Hf2Ti4In3 (C2/m), neutral Hf-on-In antisite (next to 4 Hf, 2 In and 6 Ti), 27-atom cell, from the pure elements by DFT (LDA) (remark: doubtful: it includes the strain energy of another functional's geometry) => ΔE_f 0.8 eV
Al6BP7 (R3m), neutral P self-interstitial, 42-atom cell, from the pure elements by PBEsol+D3(BJ) (remark: doubtful: it includes the strain energy of another functional's geometry) => ΔE_f -0.3 eV
HgTl2SiSe4 (I-42m), neutral Tl-site vacancy, 32-atom cell, from the pure elements by DFT (LDA) (remark: doubtful: it includes the strain energy of another functional's geometry) => ΔE_f 1.4 eV
TiWO4 (P2_1), neutral Ti-on-W antisite defect, 24-atom cell, from the pure elements by hybrid DFT (HSE06) (remark: doubtful: it includes the strain energy of another functional's geometry) => ΔE_f -4.2 eV
Ga8P2As3Sb3 (Pm), neutral As-on-Ga antisite defect (site 6 of 8), 32-atom cell, from the pure elements by PET-OMAD-S (machine-learned potential) => ΔE_f 1.3 eV
Zn2Ir4ZrHf (P4/mmm), neutral Zr-site vacancy, 32-atom cell, from the pure elements by DFT (PBEsol) => ΔE_f 5.1 eV
Zn2Ni2Ca3Sb4 (P-3m1), neutral Zn-on-Ca antisite defect (9-fold site), 33-atom cell, from the pure elements by PET-OMat-S (machine-learned potential) => ΔE_f 2.4 eV
ScYMg14 (P4/mmm), neutral interstitial O, 64-atom cell, from the pure elements by DFT (PBEsol) => ΔE_f -4.5 eV
AlB3N3As (Pm), neutral N vacancy (site 2 of 3), 32-atom cell, from the pure elements by MS-B86bl (remark: doubtful: it includes the strain energy of another functional's geometry) => ΔE_f 3.0 eV
In7As6Sb (P1), neutral In-site vacancy (site 6 of 7), 28-atom cell, from the pure elements by DFT (PBEsol) => ΔE_f 2.5 eV
Ti2NbC3 (P-3m1), neutral interstitial H, 24-atom cell, from the pure elements by OFR2 (remark: doubtful: it includes the strain energy of another functional's geometry) => ΔE_f 1.1 eV
NiFe7 (R-3m), neutral Fe-site vacancy (site 1 of 4), 32-atom cell, Fe-rich by SevenNet-l3i5 (machine-learned potential) => ΔE_f 1.5 eV
GaInCa2N2 (P4mm), neutral Ga-on-N antisite defect (next to 1 Ga), 24-atom cell, from the pure elements by DFT (PBEsol) (remark: doubtful) => ΔE_f 4.1 eV
Zn4SSe3 (P3m1), neutral Zn-on-S antisite, 32-atom cell, from the pure elements by DFT (PBEsol) => ΔE_f 4.4 eV
Pd3Y4Ge (Pmm2), neutral Y-site vacancy (next to 4 Ge and 3 Pd), 32-atom cell, from the pure elements by PET-OMat-S (machine-learned potential) => ΔE_f 3.0 eV
Na2MnSnSe4 (I-4), neutral Na vacancy (site 1 of 2), 32-atom cell, from the pure elements by hybrid DFT (HSE06) (remark: doubtful: it includes the strain energy of another functional's geometry) => ΔE_f 3.2 eV
Au2Y2Si3 (P2_1/m), neutral Au-on-Si antisite defect (3-fold site), 28-atom cell, from the pure elements by PET-OMAD-S (machine-learned potential) => ΔE_f -0.3 eV
Al4Pt3IrSr2 (P-4m2), neutral Sr-site vacancy, 30-atom cell, from the pure elements by r2SCAN+SOC (remark: doubtful: it includes the strain energy of another functional's geometry) => ΔE_f 3.4 eV
MgHgZn2Te4 (P3m1), neutral Mg vacancy, 32-atom cell, from the pure elements by DFT (PBEsol) => ΔE_f 3.1 eV
Cd4S3Se (Pm), neutral Cd self-interstitial, 32-atom cell, from the pure elements by optB88-vdW (remark: doubtful: it includes the strain energy of another functional's geometry) => ΔE_f 2.0 eV
AlGa4BP6 (P3m1), neutral Ga-site vacancy (site 4 of 4), 48-atom cell, from the pure elements by PBEsol+D3 (remark: doubtful: it includes the strain energy of another functional's geometry) => ΔE_f 3.9 eV
PdIrGe2 (Pmn2_1), neutral interstitial B, 32-atom cell, from the pure elements by hybrid DFT (HSE06) (remark: doubtful: it includes the strain energy of another functional's geometry) => ΔE_f 2.0 eV
Zr2Hf2SSe7 (P3m1), neutral S-site vacancy, 48-atom cell, from the pure elements by HSE06+D3(BJ) (remark: doubtful: it includes the strain energy of another functional's geometry) => ΔE_f 4.7 eV
AlGa3Cu4O8 (P2/m), neutral Al-on-Ga antisite defect (site 2 of 3), 32-atom cell, from the pure elements by hybrid DFT (HSE06) (remark: doubtful: it includes the strain energy of another functional's geometry) => ΔE_f -3.0 eV